DFT results

scalar-relativistic r²SCAN run on neon–yttrium neutral-atom pair in isolation, lowest electronic state found, unrestricted calculation finished: expectation value of S² (0.2 Å apart) = 0.75, expectation value of S² (0.25 Å apart) = 0.75, expectation value of S² (0.3 Å apart) = 0.75, expectation value of S² (0.35 Å apart) = 0.75, expectation value of S² (0.4 Å apart) = 0.75, expectation value of S² (0.45 Å apart) = 0.75